{"compound": "PtPdCo3Fe2", "space_group": "Cm, No. 8", "method": "DFT (LDA)", "N(E) within ~0.4 eV of EF [states/eV per atom]": 1.200, "near-EF spin polarization [%]": -39.26, "max. atomic spin moment ms [μ_B]": 2.638}
{"compound": "Pd2Ti", "space_group": "I4/mmm, No. 139", "system": "tin dopant on a titanium site, 1 in 9", "method": "HLE17", "N(E) within ~0.4 eV of EF [states/eV per atom]": 0.673}
{"compound": "Ca3Au8Si3", "space_group": "P-1", "method": "mTASK", "N(E) within ~0.4 eV of EF [states/eV per atom]": 0.309}
{"compound": "NiPtBi2", "space_group": "P-3m1", "method": "DFT-PBEsol", "N(E) within ~0.4 eV of EF [states/eV per atom]": 0.556}
{"compound": "W4Ti4C5", "space_group": "R3m, No. 160", "system": "phosphorus dopant on a carbon site (site 2 of 3), 1 in 10", "method": "r²SCAN+D3(BJ)", "N(E) within ~0.4 eV of EF [states/eV per atom]": 0.440}
{"compound": "WRuO5", "space_group": "Pmma, No. 51", "method": "DFT-PBEsol", "remark": "doubtful: the average over energy may be far from the value at the Fermi level itself, and can even change the other way", "N(E) within ~0.4 eV of EF [states/eV per atom]": 0.199}
{"compound": "Mg2Ca6Ba", "space_group": "P4/mmm, No. 123", "system": "neutral vacancy on the magnesium sublattice, 36-atom cell", "method": "DFT-r2SCAN", "N(E) within ~0.4 eV of EF [states/eV per atom]": 1.120}
{"compound": "Sc3Zr3FeBi2", "space_group": "P-62m", "system": "W substituting for Zr, 16.7% W", "method": "MGGAC", "remark": "doubtful: the cells may differ in a second way, such as a distortion that only some of them made, so their differences needn't come from the stated change", "N(E) within ~0.4 eV of EF [states/eV per atom]": 0.794}
{"compound": "AuCu4In", "space_group": "F-43m", "system": "Cd substituting for In, 1 in 4", "method": "vdW-DF3-opt1", "N(E) within ~0.4 eV of EF [states/eV per atom]": 0.328}
{"compound": "InAg2AuCa4", "space_group": "R-3m, No. 166", "method": "r²SCAN+SOC", "N(E) within ~0.4 eV of EF [states/eV per atom]": 0.536}
{"compound": "CaFe6Ge6", "space_group": "P6/mmm", "system": "Ru substituting for Fe, 1 in 18", "method": "DFT-r2SCAN", "remark": "doubtful: the run may have ended in a false, metastable or unconverged electronic or spin state", "N(E) within ~0.4 eV of EF [states/eV per atom]": 0.587, "near-EF spin polarization [%]": -1.99, "net spin magnetic moment per cell [μ_B]": 1.835, "max. atomic spin moment ms [μ_B]": 2.428}
{"compound": "Mg3CuO4", "space_group": "Pm-3m", "method": "WC", "N(E) within ~0.4 eV of EF [states/eV per atom]": 0.168}
{"compound": "δ′-NbN", "space_group": "P63/mmc", "system": "Ti substituting for Nb, 1 in 18", "method": "r²SCAN+rVV10", "N(E) within ~0.4 eV of EF [states/eV per atom]": 0.231}
{"compound": "Al6Cu2NiPt", "space_group": "P3m1, No. 156", "system": "indium dopant on an aluminum site (site 6 of 6), 1 in 24", "method": "DFT (LDA)", "N(E) within ~0.4 eV of EF [states/eV per atom]": 0.202}
{"compound": "AlInNi2Pd2Ti2", "space_group": "P-4m2, No. 115", "system": "iron dopant on a palladium site, 1 in 8", "method": "DFT-r2SCAN", "N(E) within ~0.4 eV of EF [states/eV per atom]": 0.720}
{"compound": "PdPtLa2P2", "space_group": "P-6m2, No. 187", "system": "arsenic dopant on a phosphorus site (next to 3 Pd), 1 in 8", "method": "optB86b-vdW", "N(E) within ~0.4 eV of EF [states/eV per atom]": 0.394}
{"compound": "AlV6Ge", "space_group": "Pm-3, No. 200", "method": "DFT-r2SCAN", "N(E) within ~0.4 eV of EF [states/eV per atom]": 1.193, "near-EF spin polarization [%]": -16.76, "max. atomic spin moment ms [μ_B]": 0.312}
{"compound": "Bi3Se4", "space_group": "R-3m, No. 166", "system": "zirconium dopant on a bismuth site (site 2 of 2), 1 in 12", "method": "optB88-vdW", "N(E) within ~0.4 eV of EF [states/eV per atom]": 0.524}
{"compound": "Ni5Pd3Ge4", "space_group": "Pm, No. 6", "system": "copper dopant on a palladium site (site 1 of 3), 1 in 6", "method": "DFT-r2SCAN", "N(E) within ~0.4 eV of EF [states/eV per atom]": 0.468}
{"compound": "SnV2ZrSe8", "space_group": "C2, No. 5", "method": "DFT-r2SCAN", "N(E) within ~0.4 eV of EF [states/eV per atom]": 0.423, "near-EF spin polarization [%]": 64.13, "max. atomic spin moment ms [μ_B]": 1.456}
{"compound": "CuMnZr2", "space_group": "P4/mmm, No. 123", "system": "rhenium dopant on a manganese site, 1 in 8", "method": "DFT-HSE06", "N(E) within ~0.4 eV of EF [states/eV per atom]": 0.633}
{"compound": "ordered Zr2Ge0.5Si0.5", "space_group": "P4/mcc, No. 124", "system": "neutral krypton at an interstitial site, 24-atom cell", "method": "WC", "N(E) within ~0.4 eV of EF [states/eV per atom]": 0.562}
{"compound": "Ni3RuSi2", "space_group": "Pmc21, No. 26", "method": "DFT-PBEsol", "N(E) within ~0.4 eV of EF [states/eV per atom]": 0.595}
{"compound": "Ga5Ba5Si", "space_group": "P-6m2, No. 187", "system": "neutral silicon self-interstitial, 33-atom cell", "method": "DFT-HSE06", "N(E) within ~0.4 eV of EF [states/eV per atom]": 0.349}
{"compound": "C14 Laves phase Mg2Ba", "system": "calcium dopant on a barium site, 1 in 12", "method": "mBEEF", "N(E) within ~0.4 eV of EF [states/eV per atom]": 0.748}
{"compound": "Sc6Sb2P", "space_group": "P-62m, No. 189", "system": "neutral scandium self-interstitial, 27-atom cell", "method": "DFT-r2SCAN", "N(E) within ~0.4 eV of EF [states/eV per atom]": 0.874}
{"compound": "ZnPdIr2Sc4", "space_group": "R-3m, No. 166", "method": "r²SCAN+SOC", "N(E) within ~0.4 eV of EF [states/eV per atom]": 0.501}
{"compound": "ordered Sn0.5Si3.5C", "space_group": "Cm, No. 8", "method": "DFT-r2SCAN", "N(E) within ~0.4 eV of EF [states/eV per atom]": 0.054}
{"compound": "SnSc4N2S", "space_group": "P-6m2, No. 187", "system": "neutral antisite nitrogen on the sulfur sublattice, 32-atom cell", "method": "BEEF-vdW", "N(E) within ~0.4 eV of EF [states/eV per atom]": 0.356}
{"compound": "Ru5Cu3V", "space_group": "Imm2, No. 44", "method": "DFT-r2SCAN", "N(E) within ~0.4 eV of EF [states/eV per atom]": 0.803}
{"compound": "Fe4Co4Ni5", "space_group": "I4/m", "system": "neutral Co vacancy, 26-atom cell", "method": "HSE12s", "N(E) within ~0.4 eV of EF [states/eV per atom]": 0.181, "near-EF spin polarization [%]": 15.61, "net spin magnetic moment per cell [μ_B]": 49.16, "max. atomic spin moment ms [μ_B]": 3.394}
{"compound": "Al4W", "space_group": "Cm, No. 8", "system": "gallium dopant on an aluminum site (site 4 of 7), 1 in 24", "method": "DFT-PBEsol", "N(E) within ~0.4 eV of EF [states/eV per atom]": 0.334}